Simulation summary

Compound, Symmetry, System, Theory, Strain normal to the (11-20) plane [%]
AlBP2, P3m1, -0.5% biaxial strain in the (11-20) plane, GGA-PBEsol, 0.244
wurtzite BP, P63mc, +1.6% biaxial strain in the (11-20) plane, GGA-PBEsol, -0.318
6H-silicon carbide, -, +0.8% equibiaxial strain in (11-20), GGA-PBEsol, -0.263
WC-type niobium nitride, "P-6m2, no. 187", -2% equibiaxial strain in (11-20), GGA-PBEsol, 1.384
delta-AuSn, P63/mmc, +2% biaxial strain in the (11-20) plane, GGA-PBEsol, -2.856
zinc silicon nitride, "R3m, no. 160", +1.5% equibiaxial strain in (11-20), GGA-PBEsol, -0.896
AlB2-type TaB2, P6/mmm, -3% biaxial strain in the (11-20) plane, GGA-PBEsol, 1.876
1T-lithium titanium disulfide, -, +1.6% equibiaxial strain in (11-20), GGA-PBEsol, -0.652
Al2PAs, P3m1, +2.4% biaxial strain in the (11-20) plane, GGA-PBEsol, -1.449
GaAlBAs3, "P3m1, no. 156", +1% equibiaxial strain in (11-20), GGA-PBEsol, -0.557
AlB2-type MgB2, P6/mmm, -2.4% biaxial strain in the (11-20) plane, GGA-PBEsol, 0.476
Al3NP2, "P3m1, no. 156", -0.8% equibiaxial strain in (11-20), r²SCAN, 0.594